* calcium silicosulfate in Pnma: r2SCAN energy offset between the first and second valence bands 0.00 eV
* Cs2SF6 in P-3m1: r2SCAN energy offset between the first and second valence bands 2.54 eV
* digallium tetrabromide in Pnna: r2SCAN+rVV10 energy offset between the first and second valence bands 0.00 eV
* C16H15FN4O in P-1: r2SCAN+rVV10 energy offset between the first and second valence bands 0.15 eV
* YAg2IO6 in R-3: r2SCAN energy offset between the first and second valence bands 0.00 eV
* RbKN2O6 in C2/c: r2SCAN energy offset between the first and second valence bands 0.03 eV
* PdSe2Br6 in P-1: r2SCAN+rVV10 energy offset between the first and second valence bands 0.03 eV
* lutetium oxyselenide in P63/mmc: r2SCAN energy offset between the first and second valence bands 0.00 eV
* Na3TiCl7 (sodium titanium chloride) in Cm: r2SCAN+rVV10 energy offset between the first and second valence bands 0.52 eV
* CsS2AtO8 in C2/m: r2SCAN energy offset between the first and second valence bands 0.44 eV
* KAg2IrCl6 in R-3: r2SCAN+rVV10 energy offset between the first and second valence bands 0.01 eV
* Zr3SnO8 in P-43m: r2SCAN energy offset between the first and second valence bands 0.00 eV
* TmKGeCl6 in P312: r2SCAN+rVV10 energy offset between the first and second valence bands 1.22 eV
* BiIn3Se6 (bismuth indium selenide) in P21/m: r2SCAN+rVV10 energy offset between the first and second valence bands 0.11 eV
* Bi2(SO4)(TeO3)2 in C2/c: r2SCAN energy offset between the first and second valence bands 0.00 eV
* BaH2O in P4/nmm: r2SCAN energy offset between the first and second valence bands 0.62 eV
* C4H10N2S in P21/c: r2SCAN+rVV10 energy offset between the first and second valence bands 0.00 eV
* Cs2TlSc3F12 in R-3m: r2SCAN energy offset between the first and second valence bands 1.57 eV
* La2OSeF2 in P63/m: r2SCAN energy offset between the first and second valence bands 0.00 eV
* KSeF5 in Pnma: r2SCAN energy offset between the first and second valence bands 0.00 eV
* NaH3SSe in C2/m: r2SCAN+rVV10 energy offset between the first and second valence bands 0.02 eV
* LiVOsSi (lithium vanadium osmium silicide) in F-43m: r2SCAN energy offset between the first and second valence bands 0.00 eV
* C10H4I2O3 in P-1: r2SCAN+rVV10 energy offset between the first and second valence bands 0.08 eV
* RbCoH4 (rubidium cobalt hydride) in C2/m: r2SCAN energy offset between the first and second valence bands 0.28 eV
* zinc metavanadate in P-31m: r2SCAN energy offset between the first and second valence bands 0.20 eV
* Na2CdO2 (sodium cadmium oxide) in P21/c: r2SCAN energy offset between the first and second valence bands 0.00 eV
* Cs2NaInBr4 (cesium sodium indium bromide) in P2/m: r2SCAN+rVV10 energy offset between the first and second valence bands 1.61 eV
* YTa3O9 (yttrium tantalum oxide) in Pnma: r2SCAN energy offset between the first and second valence bands 0.05 eV
* K3InW2O9 (potassium indium tungsten oxide) in P-3m1: r2SCAN energy offset between the first and second valence bands 0.00 eV
* BaP6N12H4 in Fmm2: r2SCAN energy offset between the first and second valence bands 0.04 eV
* Fr3Na2F5 (francium sodium fluoride) in I4/mmm: r2SCAN energy offset between the first and second valence bands 0.00 eV
* C22H24N2O6 in P-1: r2SCAN+rVV10 energy offset between the first and second valence bands 0.99 eV